DFT results

1. gaseous Sb2⁺, doublet, cation of: diantimony: ωB97X-D3(BJ) ZPE 0.019 eV, harmonic vibrational frequency 301 1/cm
2. gaseous TaHCl3⁻, triplet, anion of: trichlorohydridotantalum: ωB97X-D3(BJ) ZPE 0.223 eV, lowest harmonic vibrational wavenumber 51 1/cm, largest harmonic wavenumber 1767 1/cm
3. gaseous FeH2(CO)4, name: tetracarbonyldihydridoiron: ωB97X-D3(BJ) ZPE 1.383 eV
4. gaseous Ru(CO)2(PH3), name: dicarbonyl(phosphine)ruthenium: ωB97X-D3(BJ) ZPE 1.208 eV
5. gaseous CuCp(N2)⁻, doublet, anion of: (cyclopentadienyl)(dinitrogen)copper: ωB97X-D3(BJ) (remark: the ion is at best metastable) ZPE 2.399 eV
6. gaseous MoCl2(CO)⁻, quartet, anion of: carbonyldichloromolybdenum: ωB97X-D3(BJ) ZPE 0.254 eV, lowest harmonic vibrational wavenumber 63 1/cm, largest harmonic wavenumber 1896 1/cm
7. gaseous SiMe3(OAc)⁺, doublet, cation of: (acetato)trimethylsilane: ωB97X-D3(BJ) ZPE 4.402 eV
8. gaseous Ta(OEt)⁺, quartet, cation of: ethoxotantalum: ωB97X-D3(BJ) (remark: a ground state's spin is unsure) ZPE 1.923 eV
9. gaseous GeMe3(SiCl3), name: trimethyl(trichlorosilyl)germane: ωB97X-D3(BJ) ZPE 3.186 eV
10. gaseous POF3⁺, doublet, cation of: phosphoryl fluoride: ωB97X-D3(BJ) ZPE 0.373 eV, lowest harmonic vibrational wavenumber 131 1/cm, largest harmonic wavenumber 1171 1/cm
11. gaseous Ni(CO)3(PH3), name: tricarbonyl(phosphine)nickel: ωB97X-D3(BJ) ZPE 1.408 eV
12. gaseous BH3(SMe2), name: (dimethyl sulfide)trihydridoboron: ωB97X-D3(BJ) ZPE 2.943 eV
13. gaseous PH2(NEtMe), name: (ethylmethylamino)phosphine: ωB97X-D3(BJ) ZPE 3.536 eV
14. gaseous ClF2⁻, singlet, anion of: chlorine difluoride: ωB97X-D3(BJ) ZPE 0.093 eV
15. gaseous Nb(NH2)4, name: tetraamidoniobium: ωB97X-D3(BJ) ZPE 2.721 eV
16. gaseous AlH3(NCMe)⁺, doublet, cation of: (acetonitrile)trihydridoaluminium: ωB97X-D3(BJ) ZPE 1.782 eV
17. gaseous InMe(NMe3)⁺, doublet, cation of: methyl(trimethylamine)indium: ωB97X-D3(BJ) ZPE 4.315 eV
18. gaseous TiCl4(AsH3), name: (arsine)tetrachlorotitanium: ωB97X-D3(BJ) ZPE 0.843 eV
19. gaseous WH2F3⁻, singlet, anion of: trifluorodihydridotungsten: ωB97X-D3(BJ) (remark: a ground state's spin is unsure) ZPE 0.531 eV, lowest harmonic vibrational wavenumber 142 1/cm, largest harmonic wavenumber 1962 1/cm
20. gaseous BH, name: boron monohydride: ωB97X-D3(BJ) ZPE 0.147 eV, harmonic vibrational frequency 2369 1/cm
21. gaseous InH2(OSiMe3)⁻, doublet, anion of: dihydrido(trimethylsiloxo)indium: ωB97X-D3(BJ) ZPE 3.415 eV
22. gaseous Al(allyl)2⁻, singlet, anion of: bis(allyl)aluminium: ωB97X-D3(BJ) ZPE 3.772 eV
23. gaseous GeMe3Cl⁺, doublet, cation of: chlorotrimethylgermane: ωB97X-D3(BJ) ZPE 2.974 eV
24. gaseous MoCl4(NH2), name: amidotetrachloromolybdenum: ωB97X-D3(BJ) ZPE 0.881 eV, lowest harmonic vibrational wavenumber 59 1/cm, largest harmonic wavenumber 3680 1/cm